First-principles data

| compound | theory | remark | thermodynamic threshold (T = 0 K) [eV] |
|---|---|---|---|
| the gas-phase ion-pair formation e⁻ + CH3I → CH2I⁺ + H⁻ + e⁻ | CCSD(T)//ωB97X-D3(BJ) | not checked against measurements | 11.81 |